Calculated properties

SevenNet-l3i5 (machine-learned potential) gives rhombohedral In₂Si₂₅C₂₇ (space group R3m) (far pair) a pair binding energy (negative = bound) of -0.171 eV. LDA gives tetragonal sodium tetrahydridoborate (space group P4₂/nmc) (remark: doubtful: it includes the strain energy of another functional's geometry) a formation energy of -0.43 eV per atom. In experiments on NaBH4 (Fm-3m), the formation enthalpy is -188.6 kJ/mol (298 K). LDA gives tetragonal HfZrGe₂O₈ (space group I-4m2) a frequency of the highest optical mode at Γ in the computed cell of 930.6 cm^-1, a directional harmonic mean hole mass ⟨1/m_h*⟩⁻¹ of 2.286 mₑ, a modulus of rigidity (Hill average) of 91.15 GPa, a Young's modulus E in the Hill approximation of 241.0 GPa, a C11 of 398.6 GPa and a C12 of 88.38 GPa. LDA predicts that tetragonal silver pertechnetate (001) (space group I4₁/a) (11.1 Å film) has an E_vac − E_CBM of 6.05 eV. LDA predicts that monoclinic LiMg₂Sn (010) (space group Cm) (9.7 Å film) has a work function φ of 3.44 eV. PBEsol gives the (010) surface of InSn (space group C2/m) (10.1 Å film) an E_surf of 0.49 J/m². PBE+D3(BJ) predicts that a nanosheet of monoclinic Sb₄SSe₂Te₃ (space group Cm) (1 layer) (remark: doubtful) has an E_vac − E_CBM of 4.22 eV. PBE gives cubic LiRuGa₂ (110) (space group Fm-3m) (6.4 Å film) an E_surf of 1.03 J/m². PBE+D3(BJ) predicts that monoclinic Ba₂CaB₂O₆ (100) (space group C2/m) (4.2 Å film) has an E_vac − E_VBM of 3.19 eV. PBEsol gives rhombohedral TiNbC₂ (11-20) (space group R-3m) (6.2 Å film) an E_surf of 3.73 J/m². optB88-vdW gives a nanosheet of 2H-tantalum disulphide (space group P6₃/mmc) (1 layer) an electronic DOS in a window of about ±0.2 eV centered on the Fermi energy of 0.778 states/eV per atom. PBEsol gives the (100) surface of SnPb3Se2Te2 (space group C2/m) (7.2 Å film) an E_vac − E_CBM of 3.94 eV.